DFT results

According to RPBE//rev-vdW-DF2, HCl(ads) → Cl(ads) + H(ads) on Mo(110) at 8.0 nm⁻² N precoverage (in-plane cell area 1.12 nm²) (remark: any barrier to entering the layer is left out) has an apparent activation barrier, referenced to the gas-phase reactant of 0.91 eV. At the rev-vdW-DF2 level, the dissociation of adsorbed CH₃CH(CH₃)OH into adsorbed CH₃C(CH₃)OH and H on F-precovered Ir(111) (11.6 F atoms per nm²) (in-plane cell area 1.03 nm²) (remark: this method missed its lab check on clean surfaces' barriers; the barrier may be too low, as DFT didn't follow the whole path; any barrier to entering the layer is left out) shows an apparent activation barrier, referenced to the gas-phase reactant of -1.69 eV.